Q: What does r2SCAN+rVV10 give for arsenic on the antimony site in stibnite Sb<sub>2</sub>S<sub>3</sub> (Pnma) (4c site, 5-fold coordinated by sulfur, average site–S distance 2.70 Å)?
A: The distance between As and its nearest neighbor S in the +2 charge state is 2.25 angstrom, the distance of the As atom from the lattice site, charge +2 is 0.41 angstrom, the distance between As and its nearest neighbor S in the 0 charge state is 2.25 angstrom, the distance of the As atom from the lattice site, charge 0 is 0.30 angstrom, the distance between As and its nearest neighbor S in the -2 charge state is 2.27 angstrom and the distance of the As atom from the lattice site, charge -2 is 0.82 angstrom.